Computed values

Co2AlGa3 in Pn-3m / SCAN (remark: doubtful: it includes the strain energy of another functional's geometry) / energy relative to the composition-weighted average of CoAl₂ and CoGa₂ in their Fm3̄m forms: -12.65 meV/atom
Co₂Al₃Ga in Pn3̄m, #224 / WC (remark: doubtful: it includes the strain energy of another functional's geometry) / energy relative to the composition-weighted average of CoAl₂ and CoGa₂ in their Fm3̄m forms: -1.820 meV/atom
Co4Al3Ga5 in P-43m / SCAN (remark: doubtful: it includes the strain energy of another functional's geometry) / energy relative to the composition-weighted average of CoAl₂ and CoGa₂ in their Fm3̄m forms: -20.28 meV/atom